Formula & Space group & Theory & Remark & Result \\
\hline
Cs9Cr7O24 & R3 & r2SCAN+U & the magnetic order is undecided & maximum magnetic moment on an individual atom 2.40 Bohr magnetons; magnetic polarization J 0.04 T; energy gain of the FM state over the most stable alternative spin configuration 0.0 meV per magnetic atom \\
Pd$_5$InP & P4/mmm, #123 & r2SCAN meta-GGA & - & average volume per atom 15.5 Å3/atom \\
Ni$_4$BeAs & P4/nmm, #129 & r2SCAN meta-GGA & - & volumetric mass density 8.50 g/cm3; energy above the lowest-energy combination of other phases 70 meV/atom; cohesion energy 4.43 eV per atom; DOS at E$_F$ 0.55 per eV per atom \\
LiLa(CO$_3$)$_2$ & C2/c, #15 & r2SCAN+rVV10 & - & magnetization M 0.00 μ_B/atom \\